crystal & space group & system & theory & result \\
\hline
rhombohedral ZnGeH$_6$ & R$\bar{3}$ & copper on the zinc site, substituted fraction x = 1/4 & hybrid DFT (HSE06) & electronic DOS in a window of about ±0.4 eV centered on the Fermi energy 0.056 states/eV per atom \\
tetragonal La$_2$Ir$_3$PtSn$_4$ & P$\bar{4}$m2 & neutral iridium vacancy defect (5-fold site), cell size N$_{atoms}$ = 30 & DFT (r2SCAN) & average outward breathing displacement of the defect's nearest neighbours -0.113 Å; largest host-atom relaxation distance 0.346 Å \\